Simulation summary

NbRh$_{3}$ (space group Pm$\bar{3}$m), (111) plane strained biaxially by -3%, remaining dimensions unchanged / DFT-r2SCAN / softest optical mode frequency at q = 0 (negative if unstable) 159.6 cm-1
NiB4 (space group R-3m) / SG4 / softest optical mode frequency at q = 0 (negative if unstable) 292.8 cm-1
W$_{2}$IrRu (space group Cmmm) / DFT-PBEsol / softest optical mode frequency at q = 0 (negative if unstable) 81.28 cm-1 / electron-phonon coupling constant λ 0.573 / mean free path of electrons at 300 K 6.357 nm
rhombohedral BaBiO3 (space group R-3) / DFT-r2SCAN / softest optical mode frequency at q = 0 (negative if unstable) -36.37 cm-1
beta-MoGe2 (space group I4/mmm), -3.6% uniaxial strain along [100] / WC / softest optical mode frequency at q = 0 (negative if unstable) 206.7 cm-1
BaMg$_{2}$As$_{2}$ (space group I4/mmm) / DFT-r2SCAN / softest optical mode frequency at q = 0 (negative if unstable) 50.04 cm-1 / orientation-averaged phonon thermal conductivity at 300 K 3.118 W/(m·K) / lattice contribution to the thermal conductivity normal to the c axis at 300 K 3.877 W/(m·K) / direction-averaged lattice contribution to the thermal conductivity at 300 K with every element isotopically pure 3.280 W/(m·K)
Pt$_{2}$CuGa$_{2}$ (space group P$\bar{3}$m1) / DFT-r2SCAN / softest optical mode frequency at q = 0 (negative if unstable) 77.21 cm-1
Nb$_{4}$Ru (space group I4/m) / DFT-r2SCAN / softest optical mode frequency at q = 0 (negative if unstable) 136.5 cm-1
InAlPSb (space group P3m1) / DFT-PBEsol / softest optical mode frequency at q = 0 (negative if unstable) 46.53 cm-1 / orientation-averaged phonon thermal conductivity at 300 K 27.45 W/(m·K) / lattice contribution to the thermal conductivity normal to the c axis at 300 K 29.23 W/(m·K) / lattice thermal conductivity in the c direction at 300 K 23.90 W/(m·K) / direction-averaged lattice contribution to the thermal conductivity at 300 K with every element isotopically pure 27.69 W/(m·K)
CsKCdO$_{2}$ (space group C2/m) / MACE-MPA-0 (machine-learned potential) / softest optical mode frequency at q = 0 (negative if unstable) 34.34 cm-1
CoPdAg$_{2}$In (space group P3m1), biaxial ε$_{∥}$ = +1.6%, (0001) plane / DFT-PBEsol / softest optical mode frequency at q = 0 (negative if unstable) 86.73 cm-1
BeCd$_{3}$S$_{2}$Se$_{2}$ (space group R3m) / DFT-r2SCAN / softest optical mode frequency at q = 0 (negative if unstable) 28.48 cm-1 / average high-frequency dielectric constant 5.819 / zero-frequency electronic refractive index (directional average) 2.412
LaMg$_{6}$In$_{2}$ (space group P4/mmm) / DFT-HSE06 / softest optical mode frequency at q = 0 (negative if unstable) 58.45 cm-1
L12 NbRu3 (space group Pm-3m) / DFT-PBEsol / softest optical mode frequency at q = 0 (negative if unstable) 143.2 cm-1
CdHg4SeTe4 (space group R3m) / Stillinger-Weber (force field) / softest optical mode frequency at q = 0 (negative if unstable) 23.29 cm-1
Ag2TiSe3 (space group Imm2) / DFT-PBEsol / softest optical mode frequency at q = 0 (negative if unstable) 31.76 cm-1